- N on O's site in amorphous InGaZnO4 of low density (5.53 g/cm³), at an O site originally bonded to Ga at 1.90 Å, Zn at 2.02 Å, In at 2.11 Å, Zn at 2.12 Å: HSE06 (relaxed in HSE06) (remark: a learned potential made the glass; not checked against measurements, and a related check on crystals missed; one site in one model) effective correlation energy U -0.72 eV